monoclinic indium vanadate (space group C2/m), Ta replacing vanadium (Ta_V) (site 1 of 2), 1 in 4; r2SCAN+rVV10; ΔE_sub: -1.3 eV
BaIr2RhGa4 (space group R-3m), Co replacing Ir (CoIr), 1 in 8; DFT-HSE06; ΔE_sub: 1.7 eV